| compound | case | functional | remark | result |
|---|---|---|---|---|
| MgZnO2 (Pmc21) with Si on 3.12% of the Mg sites (6.6×10²⁰ cm⁻³) | ordered alloy, periodic array of neutral dopants, at the undoped r2SCAN lattice | DFT (r2SCAN) | not checked against measurements | mean linear lattice strain if the cell were freed 0.121 %; lattice strain along a if the cell were freed 0.002 %; lattice strain along b if the cell were freed 0.100 %; lattice strain along c if the cell were freed 0.262 %; linear lattice strain per dopant density 1.83 Å³; calculated change in the band gap from the dopants' lattice strain alone -0.015 eV |
| Zn2SnO4 (P4122) doped with 1.5×10^21 cm^-3 Ta on Sn sites (12.5% substitution) | neutral dopants arranged periodically, cell fixed to the undoped r2SCAN cell | DFT (r2SCAN) | not checked against measurements | mean linear lattice strain if the cell were freed 0.248 %; lattice strain along c if the cell were freed 0.148 %; lattice strain perpendicular to c if the cell were freed 0.298 %; linear lattice strain per dopant density 1.61 Å³; calculated change in the band gap from the dopants' lattice strain alone -0.028 eV |
| 2H-MoS2 (space group P63/mmc) with I replacing 1% of the S atoms (3.7×10²⁰ cm⁻³) | layered bulk crystal, periodically repeated neutral dopants, lattice parameters fixed at the undoped r2SCAN+rVV10 values | r2SCAN+rVV10 | not checked against measurements | mean linear lattice strain if the cell were freed 0.217 %; lattice strain along c if the cell were freed 0.458 %; lattice strain perpendicular to c if the cell were freed 0.096 %; linear lattice strain per dopant density 5.88 Å³; calculated change in the band gap from the dopants' lattice strain alone 0.023 eV |
| InSb (F-43m) at a substitutional N doping level of 2.3×10²⁰ cm⁻³ (Sb-site dopant fraction x = 1.56%) | periodic neutral dopants, pristine r2SCAN+rVV10 cell | DFT (r2SCAN) | not checked against measurements | mean linear lattice strain if the cell were freed -0.373 %; linear lattice strain per dopant density -16.54 Å³; calculated change in the band gap from the dopants' lattice strain alone 0.068 eV |
| 2H-WS2 (P63/mmc) with Cl on 6.25% of the S sites (2.3×10²¹ cm⁻³) | bulk layered crystal, periodic array of neutral dopants, at the undoped r2SCAN+rVV10 lattice, site symmetry 3m | r2SCAN+rVV10 | not checked against measurements; another form is close in energy, and other methods may prefer it; rough, as the carriers share unlike valleys | mean linear lattice strain if the cell were freed -0.024 %; lattice strain along c if the cell were freed 0.024 %; lattice strain perpendicular to c if the cell were freed -0.048 %; linear lattice strain per dopant density -0.10 Å³; calculated change in the band gap from the dopants' lattice strain alone 0.002 eV |
| InAlP2 (P-4m2) doped with carbon to 6.8×10²⁰ cm⁻³ (6.25% of the indium sites) | ordered alloy, periodic array of neutral dopants, at the undoped r2SCAN lattice, site symmetry m | DFT (r2SCAN) | not checked against measurements; another form is close in energy, and other methods may prefer it | mean linear lattice strain if the cell were freed -0.647 %; lattice strain along c if the cell were freed -0.785 %; lattice strain perpendicular to c if the cell were freed -0.578 %; linear lattice strain per dopant density -9.51 Å³; calculated change in the band gap from the dopants' lattice strain alone -0.027 eV |
| diamond (Fd-3m structure) in which nitrogen substitutes for 3.12% of the carbon atoms (5.5×10²¹ impurities per cubic centimeter) | ordered doping, neutral 3m-symmetry centers, lattice parameters constrained to those of the undoped r2SCAN crystal | DFT (r2SCAN) | - | mean linear lattice strain if the cell were freed 0.287 %; linear lattice strain per dopant density 0.52 Å³ |
| α-Ga2O3 (R-3c) with In on 1.56% of the Ga sites (6.5×10²⁰ cm⁻³) | periodic array of neutral dopants, at the undoped r2SCAN lattice | DFT (r2SCAN) | not checked against measurements | mean linear lattice strain if the cell were freed 0.155 %; lattice strain along c if the cell were freed 0.129 %; lattice strain perpendicular to c if the cell were freed 0.169 %; linear lattice strain per dopant density 2.40 Å³; calculated change in the band gap from the dopants' lattice strain alone -0.053 eV |
| GaAs (F-43m) with a substitutional phosphorus concentration of 1.4×10²¹ cm⁻³ (6.25% of the arsenic sublattice) | neutral dopants arranged periodically, cell fixed to the undoped r2SCAN cell | DFT (r2SCAN) | - | mean linear lattice strain if the cell were freed -0.247 %; linear lattice strain per dopant density -1.80 Å³ |